Computed values

crystal; system; theory; remark; stable charge state q for EF anywhere in the Si0.75Ge0.25 band gap [e]
interstitial H near the interface of nitrided SiO2 on Si0.75Ge0.25(110) strained to Si; 0.5 Å into the amorphous SiO2 from interface 1, bonded to 1 N at charge +1, bonded to 1 Si at charge -1; HSE06; "one site in one model; shallow levels aren't counted"; 1